[r2SCAN+rVV10] HCl adsorbed on hydroxylated α-cristobalite SiO2(101) with 4.9 single Si–OH groups per nm², undissociated, 0.61 molecules/nm²: shortest Cl-H···O hydrogen bond length, from adsorbate H to acceptor O = 1.59 Å, largest-magnitude change in Cl-H bond length on adsorption (signed) = 0.067 Å